Simulation summary

Calculations on hafnium rhodium phosphide (HfRh<sub>2</sub>P<sub>2</sub>) [P-3m1] with DFT (r2SCAN) yield a ΔE<sub>f</sub> of -1.1 eV per atom.
Calculations on Zr3PdPt2Zn3 [P-62m] with DFT (r2SCAN) yield a plasma frequency of 3.76 eV, a Fermi velocity v<sub>F</sub> (rms) of 4.05 ×10⁵ m/s, a ρλ of 15.0 ×10⁻¹⁶ Ω m², a minimum unscreened plasma frequency of 3.02 eV, a Drude plasma energy (maximum over directions) of 4.92 eV and a best-axis ρλ of 9.81 ×10⁻¹⁶ Ω m².
With r2SCAN+rVV10, we obtain for LaRbSiS<sub>4</sub> [Pnma] an electron effective mass along the b axis of 1.1 m_0 and an effective electron mass in the c direction of 1.9 m_0.
Calculations on the Ta-Ga compound Ta<sub>5</sub>Ga<sub>3</sub> [I4/mcm] with DFT (r2SCAN) yield a bulk modulus B of 196 GPa.
Calculations on Dy<sub>21</sub>Cs<sub>6</sub>S<sub>34</sub>Cl [C2/m] with r2SCAN+rVV10 shifted to the HSE06 gap (remark: 4f levels left out) yield a direct optical absorption onset E<sub>onset</sub> at 1 μm⁻¹ of 3.18 eV, a computed absorption onset relative to the band gap of 0.43 eV, a direct optical absorption onset E<sub>onset</sub> at 10 μm⁻¹ of 3.61 eV, a direct optical absorption coefficient α at λ = 589 nm of 0.00 per μm and an ideal solar cell efficiency η (thickness L = 0.5 μm, direct absorption) of 3.1 %.
With hybrid DFT (HSE06), we obtain for PtRb<sub>2</sub>I<sub>2</sub>Cl<sub>4</sub> [I4/mmm] a computed smallest direct gap of 1.78 eV, a computed band-gap energy (incl. SOC) of 1.29 eV and a computed min. direct gap (incl. SOC) of 1.59 eV.
Calculations on aluminum selenide (AlSe) [R3m] with r2SCAN+rVV10 yield a splitting of the top two valence bands of 1.38 eV.
Calculations on the Sc-Ti-Zn compound Sc<sub>2</sub>Ti<sub>3</sub>Zn<sub>2</sub> [R3m] with DFT (r2SCAN) yield a NN Ti–Zn separation of 2.57 Å, a closest Ti–Ti contact distance of 2.67 Å and a NN Sc–Zn separation of 2.77 Å.